Simulation summary

With r²SCAN, we obtain for zinc solute at the Σ9 (114)[11̄0] coincidence-site-lattice symmetric tilt boundary in bcc molybdenum (most stable site, one solute atom per 0.84 nm²) a nearest Mo neighbour distance from the Zn solute of 2.57 Å, an atoms-in-molecules (AIM) charge of the Zn solute atom of -0.48 e and a V_Voronoi of the Zn solute of 14.7 Å^3.